Computed values

With transition-state theory on optB88-vdW//r2SCAN+rVV10, we obtain for (tert-butylimido)tris(dimethylamido)tantalum adsorbed on a full inhibitor layer of aniline (bound by aniline → C6H6N* + ½ H2; 1.9 per nm²) on bare (0001) face of ruthenium (in-plane cell area 1.57 nm²) (remark: not checked against measurements; with estimated vibrations) a Arrhenius activation energy of molecular desorption (250 °C) of 1.15 eV, a log10 of the rate constant of molecular desorption in s⁻¹ (150 °C) of 6.0, a log10 of the rate constant of molecular desorption in s⁻¹ (250 °C) of 8.7 and a log10 of the rate constant of molecular desorption in s⁻¹ (350 °C) of 10.4. Calculations on perovskite SrTiO3 with 1 N for O and 1 F for O in 8 formula units (lowest arrangement found, stress-free, space group P1) with DD-PBE0 on r2SCAN+rVV10 geometries (remark: not checked against measurements; its symmetry isn't settled) yield a calculated band gap of 3.23 eV. Calculations on Mn at the Σ3 (111)[1-10] symmetric tilt grain boundary (coherent twin) in fcc Cu (substituting for Cu, 6.02 solute atoms per nm²) with DFT (r2SCAN) (remark: the solute's site lies off the boundary plane) yield a shortest Mn-Cu distance of 2.53 Å, a Bader charge of the Mn solute of 0.68 e, an expansion normal to the boundary, relative to the clean one of 0.09 Å and a magnetic moment of the Mn solute of 3.77 μB. Calculations on the electron-attachment-induced cleavage of vapor-phase SiH₂(SH) into neutral SiH(SH) and the atomic hydrogen anion with CCSD(T)//ωB97X-D3(BJ) (remark: not checked against measurements) yield a thermochemical threshold energy at 0 K of 1.54 eV. Calculations on the aqueous cleavage of the In-O bond of In(OH)2(H2O)-OIn(OH)2(H2O) (a cluster model of In2O3) by H3PO4 (3 further explicit waters, etchant at 1 mol/L, a path on which the metal first binds the new group) with LC-ωPBE-D3(BJ)/SMD//B3LYP-D4 (remark: this method missed its lab check; the metal has fewer neighbors than in many solids, so may react far more easily than its film; the metal may hold too few waters; ωB97M-V's barriers on metals are below measured ones; forms with a further bridge, which can be much lower, were left out) yield a Gibbs energy barrier at 25 °C (largest rise from the reactants or any minimum reached first) of 31.0 kJ/mol and a log10 of the Eyring rate per bond in s⁻¹ (25 °C, 1 mol/L of etchant) of 7.4. Calculations on the band of the Ge-H stretch of GeH2 bonded to two Si (the lower in wavenumber of 2 such; one mode per cell) at the reacting site before the step H* + H* → H2(g) (with one atom from each of two neighbouring top atoms that aren't dimerised (SiH-H and GeH-H); each site atom also has an outer H) on hydrogen-covered 2×1 silicon (001) surface (2.4 nm² per periodic cell) with DFT (PBEsol) (remark: not checked against measurements; rough, from few k-points) yield an infrared intensity (per cell, summed over both in-plane directions) of 190 km/mol. With ωB97M-V//r2SCAN+rVV10 with a CCSD(T) cluster correction, we obtain for the etch step (*O)SiF3 + HCl(g) → *OH + SiClF3(g) (HCl breaking the last Si-O back bond; once the site has reacted with 1 HF) on hydroxylated α-quartz SiO₂(0001) with 9.7 geminal silanols per nm² (1.44 nm² slab cell) (remark: not checked against measurements) an adsorption energy before reaction (negative if bound) of -0.20 eV, a reaction energy (from the separated reactants to the separated products) of 0.38 eV, a reaction energy (from the separated reactants to the adsorbed products, before desorption) of -0.04 eV and a desorption energy of the gaseous product of 0.42 eV. With DFT (LDA), we obtain for wurtzite-structure Al₀.₇₅Sc₀.₂₅N with 8.33% of its cation sites occupied by Y ((0001) film, biaxial strain ε = +2%, one quasi-random cation arrangement in an Al₃₂Sc₁₂Y₄N₄₈ cell) (remark: not checked against measurements) a longitudinal sound speed along c at open circuit of 8.23 km/s.